Computed values

Calculations on the 119Sn Mössbauer effect in Rh$_2$SnBi (Pmc2$_1$) with r2SCAN yield an isomer shift against CaSnO3 or SnO2 (Sn) of 1.79 mm/s, a quadrupole splitting (Sn) of -1.02 mm/s, a field gradient Vzz (Sn) of 11.6 ×10²¹ V/m² and a field gradient's asymmetry (Sn) of 0.57.

Calculations on the 119Sn Mössbauer effect in ZnSnO$_3$ (Pnma) with r2SCAN yield an isomer shift against CaSnO3 or SnO2 (Sn) of 0.11 mm/s, a quadrupole splitting (Sn) of -0.75 mm/s, a field gradient Vzz (Sn) of 8.72 ×10²¹ V/m² and a field gradient's asymmetry (Sn) of 0.47.

Calculations on the 119Sn Mössbauer spectrum of Y6SnGe2S3 (C2/m) with r2SCAN yield an isomer shift against CaSnO3 or SnO2 (Sn) of 1.99 mm/s, a quadrupole splitting (Sn) of -0.87 mm/s, a field gradient Vzz (Sn) of 10.2 ×10²¹ V/m² and a field gradient's asymmetry (Sn) of 0.43.

Calculations on the 119Sn Mössbauer effect in Ca$_3$SnS$_4$ (P4/mmm) with r2SCAN yield an isomer shift against CaSnO3 or SnO2 (Sn) of 3.92 mm/s, a quadrupole splitting (Sn) of -0.48 mm/s, a field gradient Vzz (Sn) of 5.80 ×10²¹ V/m² and a field gradient's asymmetry (Sn) of 0.00.